MACE-MPA-0 (machine-learned potential) gives Al(Si) in hexagonal ordered Ge₁.₅Si₁.₅N₄ (space group P6̄, No. 174) (1-in-6 replacement) an energy of substitution of 0.53 eV.
MACE-MPA-0 (machine-learned potential) predicts that Bi substituting for Mg in akimotoite (MgSiO3) (space group R-3) (1 in 8) has an energy of substitution of 6.90 eV.
GGA-PBE gives Ta(Na) in monoclinic NaBaP₆ (space group Cm, No. 8) (1-in-4 replacement) a lattice parameter along the a axis of 9.194 angstrom, a lattice constant b of 7.246 angstrom, a lattice parameter c of 6.279 angstrom, an average distance from the dopant site to its 4 nearest neighbors of 2.539 angstrom and a per-atom volume change ΔV/V0 of 2.164 %.
rev-vdW-DF2 gives rhombohedral AlInO₃ (112̄0) (space group R3c, No. 161) (10.3 Å thick) an ionisation energy of 6.86 eV.
In the lab, bulk MgCl2 (R-3m) shows a band gap of 9.2 eV. HSE06@PBE predicts that a 2D sheet of β-MgCl₂ (1L) has a calculated direct band gap of 7.441 eV.
GGA-PBEsol predicts that trigonal ordered MgS₀.₅Te₀.₅ (space group P3m1, No. 156) has a calculated bandgap energy of 1.47 eV.
r²SCAN predicts that Fe5Co4Ni (space group P4/mmm) has a density of states within about 0.4 eV of the Fermi energy of 0.593 states/eV per atom, a DOS spin polarization near EF of -58.21 % and a maximum local spin moment of 3.001 Bohr magnetons.
GGA-PBEsol predicts that Sn(N) in rhombohedral Ga₂NAs (space group R3m, No. 160) (1-in-7 replacement) has a density of states within about 0.4 eV of the Fermi energy of 0.145 states/eV per atom.
SevenNet-0 (machine-learned potential) gives monoclinic NiCoFe₂ (space group Cm, No. 8) a bulk modulus B0 of 110 GPa.
BLYP+D3 gives monoclinic ordered In₀.₅Al₀.₅N (010) (space group Cm, No. 8) (6.6 Å thick) an ionisation energy of 5.01 eV.
PBE+D3 gives orthorhombic BiCuTeSe (010) (space group Pmc2₁, No. 26) (13.1 Å thick) an ionisation energy of 4.64 eV.
GGA-PBEsol predicts that Cl(S) in ullmannite NiSbS (1-in-8 replacement) has a density of states within about 0.4 eV of the Fermi energy of 0.419 states/eV per atom.